Calculated properties

r²SCAN+rVV10//rev-vdW-DF2 predicts that the reaction 12/7 Ni2Si(s) + Ni(CH2CHCH2)2(g) → 1/7 Ni31Si12(s) + 7/2 C(s) + 5/2 CH4(g) (remark: this method missed its lab check, putting depositions too far uphill) has an E$_{elec}$(products) − E$_{elec}$(reactants) of -4.15 eV, a Δ$_r$G at 200 °C, p$_i$ = 1 bar for every gas of -4.93 eV, a Δ$_r$G at 300 °C, p$_i$ = 1 bar for every gas of -5.08 eV and a Δ$_r$G at 400 °C, p$_i$ = 1 bar for every gas of -5.22 eV.

r2SCAN gives a free-standing 0.63 nm thick (110) film of RuAl in Pm-3m (3 atomic layers, with 7.9 N atoms/nm² adsorbed in an ordered layer on the top face, 300 K, current along [1-10]) (remark: not checked against measurements) a ballistic electrical conductance per unit width with a rigid -0.2 eV shift of the Fermi level of 4.16 G₀/nm, a ballistic electrical conductance per unit width with a rigid -0.1 eV shift of the Fermi level of 3.78 G₀/nm, a ballistic electrical conductance per unit width with a rigid +0.1 eV shift of the Fermi level of 2.92 G₀/nm and a ballistic electrical conductance per unit width with a rigid +0.2 eV shift of the Fermi level of 3.33 G₀/nm.

HSE06 gives a Se substitutional on O in IGZO (InGaZnO$_4$) in P2/m (Ga and Zn ordered in rows, charge +3, spin 1/2, on the O site with 1 Ga and 3 In at a mean 2.15 Å, about C1 symmetry, nucleus: In with 6 O at 2.15 to 2.27 Å, 3.2 Å from the atom with the most spin) (remark: this charge is never the stable one; the isotropic part lacks core polarization) a smallest-magnitude principal value of the ¹¹⁵In hyperfine tensor of -49.6 MHz, a principal ¹¹⁵In hyperfine coupling constant of intermediate magnitude of -50.8 MHz and a principal ¹¹⁵In hyperfine coupling constant of largest magnitude of -55.1 MHz.

r²SCAN+rVV10//rev-vdW-DF2 gives CCHCHCCCHO* + O* → CCHCHCCCO* + OH* on Rh(211) (remark: the same calculation in rev-vdW-DF2 missed its lab check; the slab's lower magnetic state isn't used) a reaction barrier referenced to the separately adsorbed reactants of 1.43 eV.

transition-state theory on HSE06-D3(BJ)//r²SCAN+rVV10 predicts that the reaction HfCp2Me2 → Hf(C5H5)2Me* + Me* (HfCp2Me2 = bis(cyclopentadienyl)dimethylhafnium) on amorphous HfO$_2$ with 6.7 OH/nm² (surface cell area 1.19 nm², p = 10 Pa) (remark: r2SCAN+rVV10 missed its lab check on sticking probabilities; a lower path may exist; one patch of a glass that a learned potential made; with estimated vibrations) has a log10(k/s⁻¹) from the adsorbed state at 250 °C of -2.0.

PBEsol predicts that interstitial B at the coincidence interface of Si-terminated CoSi2(111) with β-Si3N4(0001) (Γ = 1/0.49 atoms/nm², 4:1 interface supercell, twisted by 0°, Si$_3$N$_4$ lattice strained -1.2% and -1.2%) (remark: the same calculation in r2SCAN missed its lab check; an idealized interface, with no sites tried inside the Si3N4; the fracture surfaces are metastable) has a change in ideal work of separation per segregant atom, Rice-Wang thermodynamic model, segregant on the CoSi$_2$ fracture surface (negative if embrittling) of -0.47 eV.

PBE0-D3(BJ)/SMD//B3LYP-D4 gives the aqueous reaction H2O + H16O2Si10 (SMILES O[Si]1(O)[SiH]2[SiH2][SiH]3[SiH2][SiH]([SiH2]2)[SiH2][SiH]1[SiH2]3) → H18O3Si10 (SMILES O[Si](O)(O)[SiH]1[SiH2][SiH]2[SiH2][SiH2][SiH2][SiH]([SiH2]2)[SiH2]1) (1 M undissociated species in pure water, implicit solvent only) (remark: checked against only a few measurements) a reaction Gibbs energy Δ$_r$G at 25 °C of -58.4 kJ mol⁻¹.

PBE0-D3(BJ)//ωB97X-D3(BJ) gives the gas-phase dissociative ionization e⁻ + GaH2(NHtBu) → GaH2 + NHtBu⁺ (rearranged) + 2 e⁻ (remark: not checked against measurements) an E$_{th}$ (thermochemical, 0 K) of 8.53 eV.

rev-vdW-DF2 gives CH3CH adsorbed on Si-terminated C54-TiSi2(111) a q$_{ads}$ (Bader) of -1.30 e, a change in work function due to adsorption of one adsorbate per 1.36 nm² of -0.26 eV and a top harmonic vibrational frequency of the adsorbed species of 3010 cm^-1.

PW6B95-D3(BJ)//ωB97X-D3(BJ) gives the gas-phase abstraction pathway from SiF$_4$ + CH$_3$ to SiF$_3$ + CH$_3$F a heat of reaction ΔH at 298 K of 206.7 kJ mol⁻¹.

r2SCAN predicts that a Zn atom (bonded to 3 O; to 4 O without the defect; 2.89 Å from the defect) at interstitial H (charge -1; as H on metal; nearest metals Ga at 1.5 Å, Zn at 2.2 Å, Zn at 2.3 Å, Zn at 2.9 Å and Zn at 3.4 Å) in amorphous Ga-Zn-O with Ga:Zn = 1:2 (remark: such values missed their lab check; a learned potential made the glass; usually not the lowest form at this charge) has a zinc-67 quadrupolar coupling C_Q of 45.8 MHz and a quadrupole asymmetry parameter η of 0.67.

r2SCAN gives off-center C on Al's site in Pd$_2$Al$_3$ in P-3m1 (Al site with multiplicity 1 and Wyckoff letter a) a relaxation volume V$_{rel}$ calculated with a supercell of 180 lattice sites of -7.3 Å³, a minimum interatomic distance between the defect atom and Pd of 2.16 Å, a displacement of the C defect atom from its site center of 0.81 Å and a Bader charge of the C defect atom of -0.70 e.

r²SCAN+rVV10//rev-vdW-DF2 predicts that CH2CHCH adsorbed on Al/Co-terminated CoAl(110) (remark: the same calculation in rev-vdW-DF2 missed its lab check; the slab's lower magnetic state isn't used) has a ΔE$_{form}$ (ref. CH$_4$(g) and H$_2$(g)) of 2.79 eV.

B3LYP-D4/C-PCM gives the transition state in the aqueous cleavage of the Ge-S bond of GeH2(OH)-SGeH3 (a cluster model of GeS2) by HBr (3 further explicit waters, etchant at 1 mol/L, its parts already together, direct path with no adduct; at this point: Ge-Br forms, Ge-S breaks and H transfer) a Ge–S_LG distance (LG: leaving group) of 3.129 Å, a magnitude of the imaginary wavenumber of 981 cm^-1, a length of the partially formed Ge-Br bond of 2.429 Å and a bond angle between the attacking and departing groups of 173 °.

rev-vdW-DF2 predicts that Mo(C$_6$H$_6$)$_2$ on the (110) surface of molybdenum precovered with 11.4 hydrogen atoms per nm² (surface cell area 1.75 nm²) has a q$_{ads}$ (Bader) of -0.55 e, a work-function difference between the surface with and without the adsorbate of -0.90 eV and a top harmonic vibrational frequency of the adsorbed species of 3100 cm^-1.

r2SCAN gives wurtzite GaN doped with 16.7% Y on the cation sites ((0001) thin film under 0% biaxial strain, one quasirandom Ga$_{40}$Y$_8$N$_{48}$ supercell, monodomain state) (remark: not checked against measurements) a piezoelectric tensor element e33 of 1.29 C m⁻², a piezoelectric tensor element e31 of -0.55 C m⁻², a piezoelectric tensor element e15 of -0.33 C m⁻² and an effective piezoelectric stress coefficient e$_{31}$,f of a clamped film of -1.07 C m⁻².

PBEsol gives wurtzite Al$_{0.67}$Sc$_{0.33}$N doped with 8.33% Gd on the cation sites (stress-free, single Al$_{28}$Sc$_{16}$Gd$_4$N$_{48}$ special quasirandom structure, lowest-barrier path found without constraints for polarization reversal in 48 formula units) (remark: not checked against measurements) a polarization reversal barrier of 56.9 meV per formula unit.

HSE06 gives a single H substituting for one O in amorphous In–Zn oxide of composition In:Zn = 1:5 (no. of sampled sites that can trap electrons: 17, Fermi level position: CBM) (remark: a learned potential made the glass; not checked against measurements) a fraction of sites for which q = +1 is the stable charge state of 100 %.

PBEsol + non-self-consistent spin-orbit coupling on rescaled r²SCAN geometries predicts that a free-standing 0.69 nm thick (100) film of NbAs in I41md (4 atomic layers, with 2.4 H atoms/nm² adsorbed in an ordered layer on the top face) (remark: a slightly lower magnetic state may exist) has a DOS(E$_F$) normalised by the number of atoms in the conductor of 0.742 states/(eV atom).

r2SCAN predicts that the Al adatom on Al-terminated θ-CuAl2(001) (without reconstruction, thermodynamically most stable termination) (remark: not checked against measurements) has a Vineyard prefactor of 8.0 THz and a magnitude of the imaginary barrier frequency of 1.4 THz.

r2SCAN gives an ordered alloy with Sc on 1 of 8 Ga sites in GaAs in F-43m (neutral Ga7ScAs8 cell of symmetry F-43m, in tension along [111], other stresses relaxed) a min. Ga-As distance at max. stress (neighbors defined at zero strain) of 2.44 Å, a maximum Ga–As bond length at peak stress (bonds as defined in the unstrained crystal) of 2.93 Å, a min. Sc-As distance at max. stress (neighbors defined at zero strain) of 2.62 Å and a maximum Sc–As bond length at peak stress (bonds as defined in the unstrained crystal) of 2.75 Å.

r²SCAN+rVV10//rev-vdW-DF2 gives SiH$_3$CH$_3$ adsorbed on the F-precovered (14.5 nm⁻²), Si-terminated (112) surface of tetragonal MoSi$_2$ (surface cell area 1.24 nm²) (remark: the same calculation in rev-vdW-DF2 missed its lab check on clean surfaces; the surface itself rearranges; the layer has a lower arrangement that the search missed; may include a further rebuilding of the surface) an E$_{ad}$ (negative = bound) of -0.29 eV and a shift in adsorption energy vs. the clean surface (positive if weaker) of 0.03 eV.

harmonic transition-state theory on r²SCAN+rVV10//rev-vdW-DF2 gives the elementary step H$_2$O* + I* → HI* + OH* on Co/Si-terminated CoSi(100) (remark: the same calculation in rev-vdW-DF2 missed its lab check on barriers; the slab's lower magnetic state isn't used) a 200 °C forward rate constant per site at unit coverages, log10(k/s⁻¹) of 5.7, a 300 °C forward rate constant per site at unit coverages, log10(k/s⁻¹) of 6.9 and a 400 °C forward rate constant per site at unit coverages, log10(k/s⁻¹) of 7.7.

HSE06 on r²SCAN+rVV10 geometries gives 2H-MoSe2 (P63/mmc) with Nb on 12.5% of the Mo sites (2.0×10²¹ cm⁻³) (bulk layered crystal, periodic array of neutral dopants, at the undoped r2SCAN+rVV10 lattice, no spin-orbit coupling) (remark: this method missed its lab check) a Drude effective mass for an equal density of holes in the rigid bands of the undoped host of 0.971 mₑ and an unscreened plasma energy of the undoped host in the rigid-band approximation at the same hole concentration of 1.69 eV.